{"compound": "H interstitial near the Al₂O₃/4H-SiC(0001) interface", "system": "2.5 Å into the 4H-SiC from interface 2, the C face, (000-1), of 4H-SiC against Al2O3, bonded to 1 C + 1 Si at charge +1, bonded to 1 C at charge -1", "method": "HSE06", "remark": "one site in one model; this method missed its lab check; includes rebonding", "mass-weighted displacement ΔQ between the charge states (+1/-1) [amu^½ Å]": 6.1}
{"compound": "HfO₂ (polar orthorhombic, No. 29) doped with Mg and Mo on 3.12% and 3.12% of the cation sites respectively", "system": "fully relaxed, one Hf₃₀MgMoO₆₄ SQS, uniform switching through the tetragonal P4_2/nmc structure", "method": "r²SCAN+rVV10", "mean travel of the anions relative to the cations [Å]": 0.563, "effective charge of an anion over its travel [e]": -1.96}
{"compound": "wurtzite GaN", "space_group": "P63mc", "system": "Fe on Ga's site next to Sn on Ga's site, charge 0, spin 2, about Cs symmetry, nucleus: N with 2 Ga at 1.92 Å, 1 Sn at 2.00 Å and 1 Fe at 2.10 Å, 2.1 Å from the atom with the most spin", "method": "PBEsol on HSE06 geometries", "isotropic ¹⁴N hyperfine coupling a [MHz]": 4.69, "axial ¹⁴N hyperfine coupling b (A∥ = a + 2b) [MHz]": 0.70, "quadrupole coupling eQVzz/h of ¹⁴N [MHz]": -1.44, "net spin on the atom (in its Voronoi cell) [electrons]": 0.078}
{"compound": "tetragonal MoSi₂(110) surface (Mo/Si-terminated) containing one Ta-on-Si point defect at a depth of 4.5 Å", "method": "r²SCAN+rVV10 on rescaled rev-vdW-DF2 geometries", "remark": "the same calculation in rev-vdW-DF2 missed its lab check on pure metals", "substitution energy (Ta taken from solid Ta, Si returned to solid Si) [eV]": 2.27}
{"compound": "reaction Ni(iPr-dad)2(g) + 19 O2(g) → Ni(s) + 12 CO2(g) + 4 HCN(g) + 14 H2O(g)", "system": "iPr-dad: 1,4-diisopropyl-1,4-diazabutadiene", "method": "rev-vdW-DF2", "remark": "this method missed its lab check, putting depositions too far uphill", "electronic reaction energy [eV]": -71.27, "reaction free energy with each gas at 1 bar (200 °C) [eV]": -78.54, "reaction free energy with each gas at 1 bar (300 °C) [eV]": -80.03, "reaction free energy with each gas at 1 bar (400 °C) [eV]": -81.53}
{"compound": "amorphous In-Ga-Zn oxide (In:Ga:Zn = 1:3:6)", "system": "O atom (bonded to 1 Ga and 3 Zn; 3.65 Å from the defect) at interstitial H (charge -1; as a hydroxyl; nearest metals Zn at 2.4 Å, Zn at 2.4 Å, Ga at 2.6 Å, In at 2.7 Å and Ga at 3.0 Å)", "method": "r2SCAN", "remark": "such values missed their lab check; a learned potential made the glass; metals trap two of the electrons, and in HSE06 such forms are almost never as stable as charge +1; includes a lasting rearrangement of the glass", "quadrupole coupling C_Q of ¹⁷O [MHz]": 2.64, "field-gradient asymmetry η": 0.23}
{"compound": "non-crystalline In-Ga oxide of metal composition In:Ga = 2:1", "system": "In atom (bonded to 6 O; 2.90 Å from the defect) at an O vacancy with one H 4.3 Å away (charge -1; as H on metal; the missing O was bonded to 2 In and 1 Ga; the metals nearest to the vacant site are In at 1.8 Å, In at 2.0 Å, In at 2.2 Å, In at 2.3 Å and In at 3.8 Å)", "method": "r2SCAN", "remark": "not checked against measurements; a learned potential made the glass; it may ionize in a larger cell; metals trap two of the electrons, and in HSE06 such forms are almost never as stable as charge +1; without the cell's charged background, about 0.2 eV higher per unit of positive charge; with the core hole its sign may differ", "initial-state In 1s binding-energy shift (relative to its element's mean in the defect-free film) [eV]": 0.07, "initial-state In 1s binding-energy shift (relative to the same atom without the defect) [eV]": 0.12}
{"compound": "HN(SiMe3)2 on a bare Ti(0001) slab", "system": "coverage 0.84 per nm², reacted: split into Si2C6H12N (on Ti) and 7 × H (on Ti), 6 C-H and 1 N-H bonds opened", "method": "rev-vdW-DF2", "remark": "the same calculation in r2SCAN+rVV10 missed its lab check; the program warned about an electronic state; other products may be lower", "reactive adsorption energy from the gas (negative if exothermic) [eV]": -7.84}
{"compound": "(0001)-oriented β-Si₃N₄ with 6.0 NH₂ and 6.0 NH surface species per nm²", "system": "band of the antisymmetric N-H stretch of weakly hydrogen-bonded NH2 bonded to Si (2 modes per cell) at the reacting site after the step N-H* + HfBr4 → N-HfBr3* + HBr, 1.5 nm² surface cell", "method": "PBEsol", "remark": "the product may have lower forms", "mean length of the stretching bonds [Å]": 1.023}
{"compound": "hafnon (hafnium orthosilicate)", "system": "F-P pair (FO–PSi), charge -4, C1 symmetry, local vibrational mode: the 2nd highest of 3, mostly of atoms other than the defect's P and F, in a phonon gap", "method": "r2SCAN", "remark": "may lie within the host's longitudinal optical band", "share of the mode's kinetic energy (on a nearby O, the 4th highest in share of 4 such)": 0.03, "share of the mode's kinetic energy (on an O 1.67 Å from the defect's P)": 0.02}
{"compound": "α-Al2O3", "space_group": "R-3c", "system": "vacancy of O next to a vacancy of O, net spin 1 μB at charge -1 and 0 μB at charge -2", "method": "HSE06", "remark": "such values missed their lab check", "emission width at 0 K (hole capture at charge -2) [eV]": 0.63}
{"compound": "bare Cu2O(111)", "system": "reaction InMe3 → InMe2* + Me* (dissociative adsorption), cell area 1.24 nm²", "method": "HSE06-D3(BJ)//r²SCAN+rVV10", "remark": "r2SCAN+rVV10 missed its lab check on barriers; a lower path may exist; the reference surface relaxed to a lower form; the surface rearranged as it relaxed", "transition-state energy (relative to the separated reactants) [eV]": -1.92, "reverse barrier [eV]": 0.20}
{"compound": "Hf at the Σ11 (113)[1-10] symmetric tilt grain boundary in fcc Cu", "system": "most stable site, one solute atom per 0.85 nm²", "method": "r2SCAN", "shortest Hf-Cu distance from the solute [Å]": 2.61, "Bader charge of the Hf solute [e]": 1.59, "Voronoi volume of the Hf solute [Å³]": 13.5}
{"compound": "Ga at the bcc-Mo Σ17 (530)[001] symmetric tilt grain boundary", "system": "substitutional at the most compressed Mo site, one solute per 0.87 nm²", "method": "r2SCAN", "remark": "this method missed its lab check", "segregation energy from a substitutional site in bulk Mo (negative if bound) [eV]": -0.26}
{"compound": "hexagonal lanthana", "system": "C substituting for O (CO), charge 0, spin 1, on the O site with 6 La at a mean 2.73 Å, about C2h symmetry, nucleus: C with 6 La at 2.79 to 2.80 Å and 6 O at 3.13 to 3.20 Å, part of the defect and with the most spin", "method": "DD-PBE0 on HSE06 geometries", "isotropic ¹³C hyperfine coupling a [MHz]": 10.8, "axial ¹³C hyperfine coupling b (A∥ = a + 2b) [MHz]": -30.8, "net spin on the atom (in its Voronoi cell) [electrons]": 1.607}
{"compound": "bare α-quartz SiO₂(0001), closed by siloxane bridges", "system": "surface O atom (bonded to Si, and to Hf of the adsorbate; 1.5 Å above the adsorbate-free surface's top heavy atom) beside the adsorbed product of the step Hf(NEtMe)4 → Hf(NEtMe)3* + NEtMe*, surface coverage 0.70 nm⁻²", "method": "r²SCAN ΔSCF on r²SCAN+rVV10 geometries", "remark": "its lab check passed, but had no case like this; the product may have lower forms", "core-level O 1s binding energy (from the vacuum level of the adsorbate-free surface, calibrated to one measured line) [eV]": 535.59, "core-level O 1s binding-energy shift (relative to the substrate's own line) [eV]": -2.72, "initial-state part of the O 1s shift (relative to the substrate's own line) [eV]": -1.85, "final-state (screening) part of the O 1s shift (relative to the substrate's own line) [eV]": -0.87}
{"compound": "non-crystalline LaAlO₃", "system": "reaction Al-O + H2O → Al-OH + H-O of one molecule with one Al-O bond, search over bonds of this kind, lowest result", "method": "r²SCAN+rVV10", "remark": "barely checked against measurements; a learned potential made the glass; probably about 0.2 eV too low, to judge by coupled cluster on molecules; the search is unsure in glasses with a metal; the molecule may have easier ways to react; the attacked bond doesn't fully break; the energy may include a settling of the glass", "transition-state energy (relative to the free gas and the empty glass) [eV]": -0.33}
{"compound": "amorphous 1:1:2 indium-gallium-zinc oxide", "system": "Zn atom (bonded to 4 O; 2.86 Å from the defect) at an O vacancy (charge +2; the missing O was bonded to 4 Zn; nearest metals Zn at 1.9 Å, Zn at 2.2 Å, Zn at 2.4 Å, Zn at 2.7 Å and Zn at 2.9 Å)", "method": "r2SCAN", "remark": "not checked against measurements; a learned potential made the glass; without the cell's charged background, about 0.2 eV higher per unit of positive charge; with the core hole its sign may differ", "initial-state Zn 1s binding-energy shift (relative to its element's mean in the defect-free film) [eV]": 0.33, "initial-state Zn 1s binding-energy shift (relative to the same atom without the defect) [eV]": 0.06}
{"compound": "H-terminated Si₀.₅Ge₀.₅(100)-(2×1), one H per dimer atom, with F replacing H at 4.9 nm⁻²", "system": "recoil ejection of Ge from the surface, kick along the outward normal to the Ge atom, which has 2 Ge-Si and 1 Ge-Ge bonds to the surface and lies 2.62 Å below the highest atom, 1.22 nm² cell at 0 K", "method": "r2SCAN", "remark": "not checked against measurements", "frozen-atom removal energy (to take neutral Ge far away with every atom frozen) [eV]": 5.70}
{"compound": "the aqueous cleavage of the Sc-N bond of ScCl2(H2O)-NHSc(OH)2(H2O) (a cluster model of ScN) by H3PO4", "system": "3 further explicit waters, etchant at 1 mol/L, a path on which the metal first binds the new group", "method": "LC-ωPBE-D3(BJ)/SMD//B3LYP-D4", "remark": "this method missed its lab check; includes the metal's uptake of water; the metal may hold too few waters; forms with a further bridge, which can be much lower, were left out", "Gibbs energy of the reactant complex relative to the separated reactants (25 °C) [kJ/mol]": -120.1, "Gibbs energy of the first transition state relative to the separated reactants (Sc-O forms, 25 °C) [kJ/mol]": -107.9, "Gibbs energy of the intermediate relative to the separated reactants (with the bond whole and a new group other than water on the metal, 25 °C) [kJ/mol]": -157.4, "Gibbs energy of the product complex relative to the separated reactants (25 °C) [kJ/mol]": -204.0}
{"compound": "monoclinic hafnia", "space_group": "P2₁/c, No. 14", "system": "S-Cu pair (S_O–Cuᵢ), charge +2, spin 1/2, on the O site with 3 Hf at a mean 2.08 Å, about C1 symmetry, nucleus: Hf with 7 O at 2.06 to 2.21 Å and 1 Cu at 2.61 Å, 2.61 Å from the atom with the most spin", "method": "PBEsol on HSE06 geometries", "net spin on the atom (in its Voronoi cell) [electrons]": -0.004}
{"compound": "bixbyite indium(III) oxide", "system": "Hg substituting for In (HgIn), charge state 0, total spin 1/2, In site with CN = 6 (avg. In–O 2.19 Å), point group ≈ C2", "method": "r²SCAN on HSE06 geometries", "net spin on all the Hg atoms [electrons]": 0.21, "net spin on all the In atoms [electrons]": -0.01, "net spin on all the O atoms [electrons]": 0.81}
{"compound": "bare Ge(100), with buckled dimers (p(2×2))", "system": "band of the skeletal bend at N bonded to two C, Ge and Hf (mixed with the Ge-N stretch of N bonded to two C, Ge and Hf; skeletal bend at Hf bonded to two Ge and three N; one mode per cell) at the reacting site after the step Hf(NMe2)4 → Hf(NMe2)3* + NMe2*, 1.3 nm² cell", "method": "PBEsol", "remark": "another conformer than in r2SCAN+rVV10; the product may have lower forms", "harmonic wavenumber [cm-1]": 446}
{"compound": "Si dangling bond (backed by two Si and one Ge) with B in place of the Si near the interface of SiO2 on Si0.5Ge0.5(001) strained to Si", "system": "0.8 Å from interface 2 on the Si₀.₅Ge₀.₅ side", "method": "HISS", "remark": "one site in one model; the same calculation in HSE06 missed its lab check", "transition level above valence band of Si0.5Ge0.5 (0/-1) [eV]": 0.65}